DFT results

Q: What does r2SCAN-L give for a neutral titanium-on-tungsten antisite defect in TiTaWMo (F-43m) (32-atom cell)?
A: The mean density of states in a window of roughly ±0.4 eV centred on EF is 1.235 states/eV per atom.

Task: estimate the AM05 result for a neutral vacant calcium site (3-fold site) in Ca2BN (C2/m) (24-atom cell, from the pure elements) (remark: doubtful: it includes the strain energy of another functional's geometry).
Answer: energy of formation 2.38 eV

Q: What does optPBE-vdW give for Sr2HfS4 (Pbam)?
A: The electron effective mass is 0.58 m_e.

Q: What does DFT (r2SCAN) give for Zn4SnGeSi2As8 (P1)?
A: The density is 5.032 g cm⁻³, the average nearest-neighbor distance is 2.389 angstrom, the cell parameter a is 6.937 angstrom, the b lattice parameter is 6.944 angstrom, the c-axis lattice parameter is 8.049 angstrom and the average distance d_avg from Ge to the 4 nearest atoms is 2.510 angstrom.

Q: What does HSEsol+SOC give for a (001)-oriented film of HfNb6Mo2 (about 9 Å thick (on the ordered crystal's own axes))?
A: The work function is 3.63 eV.

Task: estimate the hybrid DFT (HSE06) result for half-Heusler LiGaSi.
Answer: theoretical max. energy gap near EF 0.562 eV and theoretical E_LUMO − E_HOMO 0.562 eV

Task: estimate the DFT (PBEsol) result for gold incorporated on the iridium sublattice in D019 MoIr3 (1 in 18).
Answer: substitution energy 1.70 eV

Task: estimate the hybrid DFT (HSE06) result for AgBiSb2Te4 (I4/mmm) (remark: doubtful: the cell and its end members may not have kept one structure).
Answer: energy of mixing ΔE_mix (reference states: AgSb3Te4 and AgBi3Te4, both in space group I4/mmm) -0.006 meV per atom

Q: What does hybrid DFT (HSE06) give for a neutral gold interstitial in PtAu7 (Fm-3m) (32-atom cell, Pt-rich) (remark: doubtful: it includes the strain energy of another functional's geometry)?
A: The energy of formation is 4.24 eV.

Task: estimate the DFT (PBEsol) result for a BaSn2Te3(110) slab (Pmc2_1) (12.3 Å film).
Answer: IP 4.67 eV

Q: What does DFT (PBEsol) give for a BaIrO5(001) slab (P-1) (13.2 Å film)?
A: The theoretical band gap is 0.00 eV.

Q: What does BLYP give for a TiSi2C3(010) slab (Imm2) (9.6 Å film)?
A: The IP is 5.06 eV.

Task: estimate the hybrid DFT (HSE06) result for a W2Rh3Zn(110) slab (P4/mmm) (7.8 Å film).
Answer: theoretical band gap 0.00 eV

Q: What does DFT (r2SCAN) give for a MgLa2Al(110) slab (Fm-3m) (10.8 Å film)?
A: The work function is 3.04 eV.

Task: estimate the PBE0 result for chlorine incorporated on the sulfur sublattice in K2CuVS4 (Fddd) (1 in 16).
Answer: theoretical max. energy gap near EF 2.877 eV, theoretical E_LUMO − E_HOMO 2.877 eV, net spin magnetization integrated over the cell 1 μB and maximum local spin moment 0.953 μB

Q: What does DFT (PBEsol) give for a LaRuIrP2(100) slab (P4/nmm) (4.2 Å film)?
A: The work function is 3.80 eV.

Task: estimate the hybrid DFT (HSE06) result for neutral hydrogen in an interstitial position in Cd6S5Se (P2/m) (48-atom cell, from the pure elements) (remark: doubtful: it includes the strain energy of another functional's geometry).
Answer: energy of formation 0.88 eV

Q: What does BLYP give for a neutral cesium-on-strontium antisite defect in CsSrF3 (P4/mbm) (40-atom cell, from the pure elements) (remark: doubtful: it includes the strain energy of another functional's geometry)?
A: The energy of formation is 7.58 eV.

Task: estimate the MACE-MPA-0 (machine-learned potential) result for Nb4W3 (R-3m) (remark: without LO-TO splitting).
Answer: ω_max(Γ) 241 cm⁻¹

Task: estimate the r2SCAN+rVV10 result for a neutral Au-on-Ag antisite (site 3 of 7) in Au3Ag7In2 (P3m1) (48-atom cell).
Answer: mean density of states in a window of roughly ±0.4 eV centred on EF 0.307 states/eV per atom

Task: estimate the DFT (r2SCAN) result for Hg substituting for Au (next to 2 In, 4 Mg and 3 Y) in Mg2Y3Au3In (Cm) (1 in 9).
Answer: substitution energy 0.84 eV

Q: What does DFT (PBEsol) give for silver incorporated on the ruthenium sublattice in MgRu2Ge2 (I4/mmm) (1 in 10)?
A: The mean density of states in a window of roughly ±0.4 eV centred on EF is 0.412 states/eV per atom.

Task: estimate the DFT (r2SCAN) result for a (010)-oriented film of Cs2Se (about 10 Å thick, with Rb for the outermost Cs).
Answer: electron affinity χ 0.90 eV

Task: estimate the r2SCAN+rVV10 result for TiMnO4 (P2/c) (remark: not the ground state).
Answer: net magnetic moment μ 0.50 Bohr magnetons per atom